Computed values

## c-Si, substitutional Fe (Fe<sub>Si</sub>), charge 0, spin 2, about Cs symmetry, nucleus: Si with 3 Si at 2.34 to 2.36 Å and 1 Fe at 2.44 Å, 2.44 Å from the atom with the most spin
HSE06 results
remark: rough, as it's sensitive to the k-mesh; the isotropic part lacks core polarization
principal ²⁹Si hyperfine value (smallest in size): 7.79 MHz
principal ²⁹Si hyperfine value (middle in size): 8.01 MHz
principal ²⁹Si hyperfine value (largest in size): 19.8 MHz

## α-SnO (P4/nmm), interstitial Cl (Cl<sub>i</sub>)
r2SCAN+rVV10 results
Bader charge of the Cl atom (defect charge +1): -0.68 e